Simulation summary

SiH2I2* → SiHI2* + H* step on a CoSi(100) slab with Co/Si termination and 1.3 iPr-amd per nm² already adsorbed, 1.56 nm² cell, iPr-amd: N,N'-diisopropylacetamidinate by r2SCAN+rVV10//rev-vdW-DF2 (remark: the same calculation in rev-vdW-DF2 missed its lab check on clean surfaces' barriers; a bond is so stretched that an adsorbate may be little more than its pieces; the slab's lower magnetic state isn't used) → reverse activation barrier from the separately adsorbed products 0.76 eV